First-principles data

- Ag2 Ba1 Ga3 (No. 191): r2SCAN+D3(BJ)-ATM (remark: doubtful) density of states within about 0.2 eV of the Fermi energy 0.379 states/eV per atom
- Ag1 N1 Ti2 Zr1 (No. 123), uniaxial strain ∥ [110]: +2%: r2SCAN+D3(BJ)+SOC density of states within about 0.2 eV of the Fermi energy 0.787 states/eV per atom, energy difference ΔE with respect to the unstrained lattice 4.342 meV per atom, stress along the uniaxial loading direction (positive for tension) 4.703 GPa
- CuAl2-type AgIn2, biaxially strained by -3% in the (001) plane: hybrid DFT (HSE06) (remark: without LO-TO splitting) maximum zone-center phonon frequency (no LO-TO splitting) 161 cm⁻¹
- ordered ZnS0.75Se0.125Te0.125 (No. 160): PET-OMat-S (machine-learned potential) incompressibility 62 GPa
- Ag1 In4 La1 Mg1 (No. 123): HSE12s lowest optical phonon frequency at Γ (imaginary shown as negative) 56.79 cm⁻¹
- CuAgZnSiTe4 (I-4): PET-OMat-S (machine-learned potential) polycrystalline shear modulus in the Voigt-Reuss-Hill approximation 19.58 GPa, Young's modulus (Voigt–Reuss–Hill average) 51.45 GPa, C11 62.80 GPa, C12 37.82 GPa, C13 37.33 GPa, C33 63.75 GPa
- Al2 Ga1 N6 Sc3 (No. 164): PET-OMAD-S (machine-learned potential) (remark: without LO-TO splitting) maximum zone-center phonon frequency (no LO-TO splitting) 706 cm⁻¹
- Heusler Co2FeIn (Fm-3m): hybrid DFT (HSE06) (remark: without LO-TO splitting) maximum zone-center phonon frequency (no LO-TO splitting) 227 cm⁻¹
- Cu2CdGeS4 (I-4), on the lattice of Cu2ZnGeS4: DFT-PBEsol lowest optical phonon frequency at Γ (imaginary shown as negative) 56.71 cm⁻¹
- At1 Ba2 Cs1 O6 (No. 148): hybrid DFT (HSE06) electron band mass 0.70 m_0
- F6 Fr1 Os1 (No. 166): HSE03 net spin moment 0.38 Bohr magnetons per atom
- Cl6 Fr1 K1 Ti1 (No. 216): DFT (r2SCAN) V/N 29.6 Å3/atom
- As2 Mo1 Nb1 (No. 44): DFT-PBEsol density of states within about 0.2 eV of the Fermi energy 0.411 states/eV per atom, average v_F 4.413 10⁵ m/s, polycrystalline shear modulus in the Voigt-Reuss-Hill approximation 102.5 GPa, Young's modulus (Voigt–Reuss–Hill average) 260.6 GPa, intraband plasma frequency ω_p (isotropic average) 3.756 eV, mean ρ_0 × λ over crystal directions 16.76 10⁻¹⁶ Ω m²
- MgGaAl (I4mm): DFT (r2SCAN) density of states within about 0.2 eV of the Fermi energy 0.370 states/eV per atom, average v_F 11.62 10⁵ m/s, intraband plasma frequency ω_p (isotropic average) 9.842 eV, free-carrier plasma energy in the ab plane 10.46 eV, Drude ħω_p (c-axis component) 8.464 eV, mean ρ_0 × λ over crystal directions 7.071 10⁻¹⁶ Ω m²
- ordered Hf0.25Zr0.75TaN (No. 107): BEEF-vdW ΔE_f -1.08 eV/atom
- iron distannide (FeSn2) (No. 140): BEEF-vdW (remark: not the ground state) net spin moment 0.56 Bohr magnetons per atom